First-principles data

evGW@r²SCAN predicts that HfS₂ [P-6m2, hexagonal] (remark: doubtful) has a refractive index at 589 nm of 3.041 and an extinction coefficient at 589 nm of 0.047. In experiments on HfS2 (P-3m1), the refractive index is 2.49. r²SCAN0 gives Ag₆Si₂O₇ [P2/c, monoclinic] a refractive index at 589 nm of 2.109, a refractive index at 193 nm of 2.103 and an extinction coefficient at 193 nm of 0.704.